{"formula": "ordered Sn0.5Ge0.5O2", "sg": "I-4", "xc": "r²SCAN", "D_calc [g/cm^3]": 3.76, "formation energy ΔEcp relative to the most competing phases [meV atom⁻¹]": 260, "cohesive energy per atom [eV atom⁻¹]": 4.67}
{"formula": "Zr4Co2In5", "sg": "P2/m", "xc": "GGA-PBEsol", "D_calc [g/cm^3]": 8.11, "formation energy ΔEcp relative to the most competing phases [meV atom⁻¹]": -22, "DOS at the Fermi level [per eV per atom]": 0.51}
{"formula": "Ba4CaCu2O9C", "sg": "Amm2", "xc": "r2SCAN+U+rVV10", "D_calc [g/cm^3]": 5.40, "formation energy ΔEcp relative to the most competing phases [meV atom⁻¹]": 8}
{"formula": "CaAs2P", "sg": "P-1", "xc": "r²SCAN", "D_calc [g/cm^3]": 4.09, "formation energy ΔEcp relative to the most competing phases [meV atom⁻¹]": 5, "cohesive energy per atom [eV atom⁻¹]": 3.50, "DOS at the Fermi level [per eV per atom]": 0.01}
{"formula": "ZnGdRbO3", "sg": "Cmcm", "xc": "r²SCAN", "D_calc [g/cm^3]": 5.64, "formation energy ΔEcp relative to the most competing phases [meV atom⁻¹]": 65, "cohesive energy per atom [eV atom⁻¹]": 4.85}
{"formula": "ordered AgIn0.5Ga0.5Se2", "sg": "I-4", "xc": "r²SCAN", "D_calc [g/cm^3]": 5.62, "formation energy ΔEcp relative to the most competing phases [meV atom⁻¹]": 1, "cohesive energy per atom [eV atom⁻¹]": 3.17}
{"formula": "Zr5MgN6", "sg": "P-3m1", "xc": "r2SCAN+rVV10", "D_calc [g/cm^3]": 6.62, "formation energy ΔEcp relative to the most competing phases [meV atom⁻¹]": 39, "cohesive energy per atom [eV atom⁻¹]": 6.94, "DOS at the Fermi level [per eV per atom]": 0.26}
{"formula": "Mg6SiO8", "sg": "Fm-3m", "xc": "r²SCAN", "D_calc [g/cm^3]": 3.50, "formation energy ΔEcp relative to the most competing phases [meV atom⁻¹]": 45, "cohesive energy per atom [eV atom⁻¹]": 5.49}